Ti2Cu4Ni2B in I4/mmm, lattice fixed to that of Ti2Rh4Ni2B by DFT (LDA) -> net magnetic moment μ 0.13 Bohr magnetons per atom
TlPrS2 in R-3m by DFT (PBEsol) -> net magnetic moment μ 0.50 Bohr magnetons per atom